Mo7Ag [P4/mmm], neutral Mo vacancy (site 2 of 3), 32-atom cell; PBEsol; density of electronic states g(E) within roughly 0.4 eV on either side of the Fermi level: 0.880 states/eV per atom
La5As4Bi [R-3m], neutral La vacancy (site 2 of 3), 40-atom cell; r2SCAN; density of electronic states g(E) within roughly 0.4 eV on either side of the Fermi level: 0.337 states/eV per atom
RhPtCu$_{2}$ [Cm, No. 8], Fe-on-Pt substitution (FePt), 1 in 9; r2SCAN; density of electronic states g(E) within roughly 0.4 eV on either side of the Fermi level: 0.821 states/eV per atom; spin polarisation near the Fermi level: -19.27 %; maximum site-projected spin moment: 3.309 μ_B
U$_{3}$ReO$_{12}$ [Im-3m, No. 229]; GAM (remark: doubtful); density of electronic states g(E) within roughly 0.4 eV on either side of the Fermi level: 0.452 states/eV per atom; spin polarisation near the Fermi level: 72.11 %